Simulation summary

O16Ru4Sr3 in P-4, #81 by r2SCAN+U => bulk modulus 41 GPa
Au7Bi4CoSb12 in R-3, #148 by r2SCAN => bulk modulus 79 GPa
LaNi2P2 in I4/mmm, #139 by r2SCAN => bulk modulus 102 GPa
ThCr2Si2-type Ir2LuSi2 by r2SCAN => bulk modulus 197 GPa
C5Sc4Ti2 in C2/m, #12 by r2SCAN => bulk modulus 146 GPa
Nb6O in P-1 by r2SCAN => bulk modulus 194 GPa
LiBiSe2 in C2/c by r2SCAN+rVV10 => bulk modulus 40 GPa
Al2As4GeZn in I-4, #82 by r2SCAN+rVV10 => bulk modulus 75 GPa
MgTi6C3O6 in P-31m by r2SCAN => bulk modulus 151 GPa
Ag3As4Ge5P2 in I-42m, #121 by r2SCAN => bulk modulus 66 GPa
V3Mn5Si16 in P21/m by r2SCAN => bulk modulus 199 GPa
GeOSr3 in Pnma, #62 by r2SCAN+rVV10 => bulk modulus 51 GPa
Al2Ga4MnTa in P4/mmm, #123 by r2SCAN => bulk modulus 109 GPa
BaC4GeSc4Zr2 in P21/m, #11 by r2SCAN => bulk modulus 61 GPa
Mg5S4Se in R3m, #160 by r2SCAN => bulk modulus 76 GPa
AsTe2Zn3 in Cmc21, #36 by r2SCAN+rVV10 => bulk modulus 56 GPa
O2Ru in I4/m, #87 by r2SCAN => bulk modulus 125 GPa; vs observed: O2Ru (rutile, P42/mnm): bulk modulus = 270 GPa (isothermal)
V4P3S in P63/mmc by r2SCAN => bulk modulus 117 GPa
Al14Ga8Li7Mg2MnN31Sr8 in P1, #1 by r2SCAN => bulk modulus 128 GPa
TaW3C4 in P-6m2 by r2SCAN => bulk modulus 376 GPa
In3Ir9K3Sn8 in R32, #155 by r2SCAN => bulk modulus 45 GPa
CdIn6Se4SnTe8 in P1, #1 by r2SCAN+rVV10 => bulk modulus 24 GPa
GaGe3Sb3TeTi4 in P-4m2, #115 by r2SCAN => bulk modulus 61 GPa
cubic pyrochlore Bi2O7Ti2 by r2SCAN => bulk modulus 190 GPa